Simulation summary

trigonal CaMg₂N₂ [P-3m1, #164] by DFT-HSE06 -> E_form -0.82 eV per atom
orthorhombic HfPdGe [Pnma, #62] by DFT-r2SCAN -> E_form -0.86 eV per atom